Computed values

formula & space group & case & method & remark & result \\
\hline
PuNi3-type YIr3 & - & at the r2SCAN equilibrium geometry & r2SCAN & - & ballistic conductance per unit area across the (0001) plane 0.526 ×10¹⁵ S/m²; ballistic conductance per unit area across the (10-10) plane 0.487 ×10¹⁵ S/m²; ballistic conductance per unit area across the (11-20) plane 0.487 ×10¹⁵ S/m²; ballistic conductance per unit area across the (10-11) plane 0.491 ×10¹⁵ S/m² \\
amorphous Ga-Zn-O with Ga:Zn = 1:2 & - & O atom (bonded to 4 Zn; 2.60 Å from the defect) at interstitial H (charge -1; as a hydroxyl; nearest metals Ga at 2.3 Å, Zn at 2.4 Å, Ga at 2.7 Å, Ga at 2.8 Å and Zn at 2.9 Å) & r2SCAN & not checked against measurements; a learned potential made the glass; metals trap two of the electrons, and in HSE06 such forms are almost never as stable as charge +1; without the cell's charged background, about 0.2 eV higher per unit of positive charge; with the core hole its sign may differ & initial-state chemical shift of the O 1s binding energy from its mean in the defect-free film -0.38 eV; initial-state chemical shift of the O 1s XPS binding energy from the same atom's defect-free value -0.03 eV \\
gaseous P(nPr)Cl2 & - & - & PBE0-D3(BJ) & - & P-C bond length (central atom to ligand) 1.833 Å; P-Cl bond length (central atom to ligand) 2.061 Å; q(P) of the central atom, IAO 0.67 e; atoms-in-molecules (AIM) charge of the central P atom 1.58 e \\
adsorbate-free Cu(111) & - & C atom (bonded to 4 C) of intact adsorbed tBuCOOH, at a coverage of 1.14/nm² & r2SCAN on r2SCAN+rVV10 geometries & - & ground-state q_Bader(C) 0.10 e \\
isolated neutral Be–Ag diatomic system & - & lowest-lying state found, central collision (b = 0), energy in the centre-of-mass frame & scalar-relativistic r2SCAN & not checked against measurements & internuclear separation at closest approach for E = 1 eV 1.579 Å; internuclear separation at closest approach for E = 3 eV 1.457 Å; internuclear separation at closest approach for E = 10 eV 1.245 Å; internuclear separation at closest approach for E = 30 eV 1.018 Å; internuclear separation at closest approach for E = 100 eV 0.777 Å; internuclear separation at closest approach for E = 300 eV 0.557 Å \\
TiN & Fm-3m & (7 -1 1) surface, unreconstructed vicinal with (100) terraces, next-to-lowest-energy edge termination in PBEsol with chemical potentials halfway between their limits, least coordinated site 3-coordinate Ti, 0.5 N missing per repeat compared with bulk and terraces & PBEsol & not checked against measurements & WF 3.2 eV \\
gaseous TaCl4(dmp)⁻ & - & doublet, anion of: tetrachloro(3-dimethylaminopropyl)tantalum & ωB97X-D3(BJ) & - & maximum Hirshfeld Nα − Nβ on one Cl atom 0.06; Hirshfeld spin population on the 3-dimethylaminopropyl ligand 0.04 \\
hydroxylated (-111) face of monoclinic-phase HfO2 bearing 2.3 terminal and 2.3 bridging OH groups per square nanometer & - & N atom (in C12H30HfN3; bonded to 2 C and Hf, and to Hf of the surface; one of 2 alike) of the adsorbed product of the step O-H* + Hf(NEt2)4 → O-Hf(NEt2)3* + HNEt2, at a coverage of 0.76/nm² & PBEsol ΔSCF on r2SCAN+rVV10 geometries & its lab check passed, but had no case like this; the product may have lower forms & N 1s BE (vs. E_vac of the adsorbate-free surface, one-point calibration to experiment) 403.00 eV \\
H2S on the SrO-terminated, hydroxylated tetragonal SrTiO3(001) surface (3.3 nm⁻² OH bridging two Sr atoms, 3.3 nm⁻² lattice OH) & - & coverage 0.83 per nm², reacted: split into SH (on Sr) and H (on O), 1 S-H bond opened & rev-vdW-DF2//r2SCAN+rVV10 & not checked against measurements; the real surface's reconstruction is left out; the surface is metastable, as it has a lower form; other products may be lower & reactive adsorption energy relative to the gas-phase molecule (negative = exothermic) -1.15 eV \\
gaseous IrCl3 & - & - & PBE0-D3(BJ)//ωB97X-D3(BJ) & strong spin-orbit coupling is left out & singlet–triplet splitting E(S) − E(T) 24.4 kJ mol⁻¹ \\
c-Si & - & Si self-interstitial complexed with substitutional In, charge 0, spin 1/2, about Cs symmetry, nucleus: Si with 5 Si at 2.33 to 2.56 Å, 2.56 Å from the atom with the most spin, mean of 2 alike & HSE06 & probably depends on the cell's size; the isotropic part lacks core polarization & smallest-magnitude principal value of the ²⁹Si hyperfine tensor -31.8 MHz; ²⁹Si hyperfine parameter A2 (principal values ordered by magnitude) -32.5 MHz; largest-magnitude principal value of the ²⁹Si hyperfine tensor -36.1 MHz \\
N2O adsorbed at a hydroxylated β-Ga2O3(010) surface with 5.8 singly coordinated and 5.8 bridging OH per nm² & - & intact molecule, surface coverage 0.73 nm^-2 & r2SCAN+rVV10 & - & surface distortion energy 0.02 eV; adsorbate preparation energy 0.00 eV; ΔE_int of the deformed adsorbate and slab -0.43 eV; nonlocal dispersion component of E_ads -0.20 eV; ΔZPE_ads 0.03 eV; largest harmonic wavenumber of the adsorbed species 2348 1/cm \\
WSi2 & I4/mmm & C11b structure, uniaxial strain perpendicular to (100), in-plane lattice parameters fixed & r2SCAN & past the first instability in r2SCAN & in-plane normal stress component parallel to [010] at the stress maximum (positive if tensile) 15.7 GPa; in-plane normal stress σ ⊥ [010] at σ_max (+ for tension) 11.2 GPa; minimum Si–Si distance at maximum stress among atoms that are neighbors in the unstrained crystal 2.52 Å; d_max(Si–Si) at peak stress over the neighbour pairs of the undeformed lattice 2.87 Å; d_min(W–Si) at peak stress (neighbor pairs of the unstrained lattice) 2.64 Å; maximum W–Si bond length at peak stress (bonds as defined in the unstrained crystal) 2.82 Å \\
amorphous SiO2 surface with 4.1 OH nm⁻² & - & etch step (*O)3Si(OH) + HF(g) → (*O)3SiF + H2O(g) (HF replacing OH, with a neighbouring group of the surface as the proton's relay), 1.45 nm² cell, Si site starting with 1.59, 1.61, 1.64 and 1.65 Å bonds to O & r2SCAN+rVV10 & one patch of a glass that a learned potential made; one site of one small amorphous model; the surface is metastable, as it has a lower form & length of the Si–F bond formed in the reaction, in the product geometry 1.58 Å; length of the O–H bond formed in the reaction, in the product geometry 0.96 Å \\
Co substituting for Ni at the Σ5 (310)[001] symmetric tilt grain boundary in CsCl-type NiAl & - & one solute atom per 0.78 nm² & PBEsol & not checked against measurements & solute-induced change in the work of separation per solute atom in the Rice-Wang model, lowest-energy site on either fracture surface (negative = embrittling) 0.07 eV \\
perovskite-type SrHfO3 in which lanthanum replaces 1 of the strontium atoms and nitrogen replaces 1 of the oxygen atoms in 8 formula units & - & unstressed, most stable arrangement identified, Pm space group, pseudo-cubic notation with a ≤ b ≤ c & LDA & not checked against measurements; includes local shifts around the defects & mean Hf polar displacement ⟨ua⟩ 0.001 Å; b component of the average Hf polar displacement 0.003 Å; average c-axis polar displacement of hafnium atoms 0.000 Å; ionic polarisation using formal charges 1.4 μC cm⁻² \\
monoclinic ZrO2 & P21/c & C on O's site, charge +1, spin 1/2, on the O site with 3 Zr at a mean 2.09 Å, about C1 symmetry, nucleus: Zr with 7 O at 2.04 to 2.31 Å, 3.22 Å from the atom with the most spin & r2SCAN on HSE06 geometries & this charge is never the stable one; the isotropic part is numerically unsure by about 3 MHz; the isotropic part lacks core polarization; in a test radical the isotropic part was over 25% off the all-electron value & ⁹¹Zr isotropic hyperfine coupling constant -11.4 MHz \\
10-cation-layer free-standing (11-20) slab of hexagonal wurtzite GaN (P63mc) & - & adsorbate density 1 H2O/29 Å² on each face & PBEsol on r2SCAN+rVV10 geometries & not checked against measurements & total energy referenced to the bulk P63mc wurtzite crystal and isolated H2O molecules (T = 0 K) 132.4 meV per cation \\
fluorinated α-Al2O3(0001), with 10.2 F per nm² & - & ligand transfer F* + SiHCl(CH3)2 → Cl* + SiHF(CH3)2, which hands Cl to a top Al atom (originally bonded to 2 O and 2 F), 1.37 nm² cell & r2SCAN+rVV10 & this method missed its lab check on barriers; the starting site has a lower form & Ea from the adsorbed state 0.49 eV; TS energy relative to separated reactants -0.26 eV; reverse activation energy from the adsorbed products 0.58 eV; Ea,overall (largest rise from any state to a later one, incl. desorption) 0.65 eV \\
reaction 2 Ni(dmap)2(g) + SiH3N(CH3)2(g) → Ni2Si(s) + 4 CH3N(CH3)CH2C(CH3)O(g) + CH3NCH2(g) + 4 H2(g) & - & dmap: 1-dimethylamino-2-propoxide & r2SCAN+rVV10//rev-vdW-DF2 & this method missed its lab check, putting depositions too far uphill & reaction energy without zero-point or thermal corrections 2.64 eV; free energy change of the reaction at 200 °C, 1 bar of each gas -3.23 eV; free energy change of the reaction at 300 °C, 1 bar of each gas -4.26 eV; free energy change of the reaction at 400 °C, 1 bar of each gas -5.30 eV \\
non-crystalline InGaZnO4 & - & O atom (bonded to 2 In and 2 Ga at 1.86 to 2.61 Å), pristine, quenched model 5 & HSE06 on r2SCAN geometries & such values missed their lab check; a learned potential made the glass & ¹⁷O quadrupole coupling constant (C_Q) 4.65 MHz \\
a-InGaZnO (In:Ga:Zn = 1:3:2) & - & O atom (bonded to 1 In, 1 Ga and 1 Zn; 3.91 Å from the defect) at an O vacancy holding two H (charge 0; as two H on metals; the missing O was bonded to 1 In, 1 Ga and 2 Zn; nearest metals Zn at 1.7 Å, Ga at 1.9 Å, Zn at 2.3 Å, In at 2.4 Å and Zn at 3.5 Å) & r2SCAN & not checked against measurements; a learned potential made the glass; with the core hole its sign may differ & initial-state chemical shift of the O 1s binding energy from its mean in the defect-free film 0.22 eV; initial-state chemical shift of the O 1s XPS binding energy from the same atom's defect-free value -0.03 eV \\
tetragonal GeO2 & - & oxygen–germanium divacancy, q = -2 & r2SCAN & such values missed their lab check & O 1s binding-energy shift from the defect-free crystal in the initial-state approximation (average of 2 atoms 2.9 Å from the defect center, 2nd highest shift of 3 distinct groups at that distance) -0.33 eV; initial-state ΔEB(O 1s) w.r.t. perfect crystal (mean of 2 atoms at r = 2.9 Å from defect center, highest-valued of 3 site types at this r) -0.21 eV; O 1s core-electron binding energy shift ΔCEBE referenced to defect-free bulk (initial-state model, mean of 2 atoms at a distance of 3.4 Å from the defect centre) 0.03 eV; initial-state Ge 2p core-level binding energy shift relative to the pristine crystal for an atom 3.5 Å from the defect center -1.45 eV; initial-state O 1s core-level binding energy shift relative to the pristine crystal for an atom 3.5 Å from the defect center -0.54 eV; initial-state O 1s core-level binding energy shift relative to the pristine crystal for an atom 3.6 Å from the defect center -0.29 eV \\
3C-SiC & F-43m & Mn substitutional on C, q = +2, spin moment 3 μB, Mn relaxed off-site into an interstitial-vacancy-like configuration, without phonon-carrier scattering & r2SCAN + T-matrix and Boltzmann transport & this method missed its lab check on dopants that give free carriers; the defect's scattering is probably a little low; leaves out scattering by the defect's spin or reorientation; may not be converged in the phonon mesh & critical defect concentration for a 10% drop in κL at room temperature 2.1e+18 cm^-3; critical defect concentration for a 50% drop in κL at room temperature 3.7e+19 cm^-3 \\
Ta_W defect in freestanding single-layer 2H-WSe2 at +2% biaxial strain & - & - & rev-vdW-DF2 & a lower bound, as the guest's own compounds aren't counted; not checked against measurements & neutral defect formation energy (W-rich, Ta from bcc Ta) -0.71 eV; neutral defect formation energy (Se-rich, Ta from bcc Ta) -2.16 eV \\
clean molybdenum (110) surface & - & reaction Mo(NMe2)4 → C8H23MoN4* + H* (by C-H scission; Mo(NMe2)4 = tetrakis(dimethylamido)molybdenum) at a full inhibitor layer of acetylacetone (enol) (bound by Hacac → C5H7O2* + ½ H2; 3.3 per nm²), less one molecule per cell,, slab cell with a surface area of 1.54 nm² & rev-vdW-DF2//r2SCAN+rVV10 & not checked against measurements & ΔE, separated reactants → adsorbed products -0.78 eV \\
m-phase HfO2 (P21/c), uncompensated V_O site fraction 1.56% & - & σ = 0, Hf32O63 supercell & r2SCAN+rVV10 & not checked against measurements & short lattice constant of the pseudocubic cell 5.087 Å; intermediate-length cell edge in the pseudocubic setting 5.186 Å; largest of the three pseudocubic cell lengths 5.248 Å \\
gaseous WOF3(OMe2) & - & name: (dimethyl ether)trifluorooxotungsten & ωB97M-V//ωB97X-D3(BJ) & not checked against measurements & adiabatic ionization energy (AIE) 7.47 eV \\
reaction RuO(cymene)* → RuO* + cymene* on Ru(10-15) & - & cymene: p-cymene & harmonic transition-state theory on RPBE//rev-vdW-DF2 & the path may not begin at the reactant's pose & log10 kb (s⁻¹ per site, unit coverages) at 300 °C 7.9 \\
an isolated pair of neutral Cu and Ba atoms & - & lowest electronic state found, relative to the separate atoms & scalar-relativistic CCSD(T) & not checked against measurements & interatomic potential energy U(r) at r = 0.45 Å 3202.8 eV; interatomic potential energy U(r) at r = 0.5 Å 2291.5 eV; interatomic potential energy U(r) at r = 0.6 Å 1266.4 eV; interatomic potential energy U(r) at r = 0.7 Å 744.0 eV; interatomic potential energy U(r) at r = 0.8 Å 444.2 eV; interatomic potential energy U(r) at r = 0.9 Å 265.5 eV \\
one Ta atom on free-standing monolayer 1H-MoSe2 with O in place of one Se of the upper face & - & where it lands from above & r2SCAN+rVV10 & the atom pulls one of the sheet's from its place & QB(Ta) 1.35 e; μ_Ta (Hirshfeld) 1.02 μ_B; total magnetic moment 1 μ_B; closest Ta–O distance 1.85 Å; closest Ta–Mo distance 2.50 Å; closest Ta–Se distance 2.55 Å \\
amorphous In-Zn-O with In:Zn = 1:5 & - & Zn atom (bonded to 4 O; 3.46 Å from the defect) at an O vacancy (charge 0; the missing O was bonded to 4 Zn; nearest metals Zn at 1.5 Å, Zn at 1.8 Å, Zn at 2.0 Å, Zn at 2.4 Å and Zn at 3.2 Å) & LAK on r2SCAN geometries & such values missed their lab check; a learned potential made the glass & ⁶⁷Zn quadrupolar coupling constant C_Q -18.3 MHz \\